Computed values

DFT-r2SCAN gives CsKC$_{2}$N$_{10}$O$_{4}$ (space group P1) an E$_{mix}$ (ref. KCN$_{5}$O$_{2}$ and CsCN$_{5}$O$_{2}$, both Cc) of 3.328 meV/atom.